Calculated properties

cubic Ba2HfZrO6 (Fm-3m) was studied in DFT (PBE), where its unit cell dimension a equals 8.437 Å.
Within r2SCAN meta-GGA, a neutral niobium-on-tantalum antisite defect (site 1 of 2) in orthorhombic Ta3NbN4 (Cmm2) (calculated in a cell of 32 atoms) is found to have a calculated energy gap between occupied and unoccupied states of 0.000 eV.
Within RPBE, the tetragonal MgTe3 (100) surface (P-421m) (3.9-Å-thick slab) is found to have a conduction band minimum below the vacuum level of 3.68 eV.
Within DFT (PBE), the monoclinic Co2GeSi (100) surface (P21) (9.1-Å-thick slab) is found to have a work function Φ of 4.52 eV.
Within DFT (PBE), monoclinic Al4HfZrC5 (Cm) is found to have a unit cell dimension a of 5.787 Å, a cell parameter along the b axis of 3.341 Å and a unit-cell parameter c of 13.82 Å.
Within PET-OMat-S (machine-learned potential), the rhombohedral GaAlN2 (11-20) surface (R3m) (4.7-Å-thick slab) is found to have a surface formation energy of 2.06 J/m^2.
A germanium substitutional on phosphorus in orthorhombic TiPO4 (Cmcm) (dopant: Ge, 25%) was studied in SCAN, where its mean density of states in a window of roughly ±0.4 eV centred on E_F equals 0.158 states/eV per atom.
A 2D slab of monoclinic Bi2Sb2Se3Te3 (Cm) (thickness 1 layer) was studied in HSE06@PBE (remark: doubtful), where its ionization potential equals 5.82 eV.
The (100) surface of CuSnO2 (P4/nmm) (5.7 Å film) was studied in SevenNet-l3i5 (machine-learned potential), where its surface formation energy equals 0.51 J/m^2.
A germanium substitutional on phosphorus in xenotime YPO4 (on 1 of 6 sublattice sites) was studied in SCAN, where its net μ_spin per cell equals 0.995 Bohr magnetons and its maximum site-projected spin moment equals 0.101 Bohr magnetons.
Within PBE+D3(BJ), monoclinic SnCl4 (P2/c) is found to have a calculated band gap of 2.33 eV.
A neutral Zr-on-W antisite in ZrWS2 (Pmm2) (32-atom cell) was studied in DFT (PBE), where its mean outward NN displacement Δr around the defect equals 0.041 Å and its maximum atomic displacement in the host lattice equals 0.108 Å.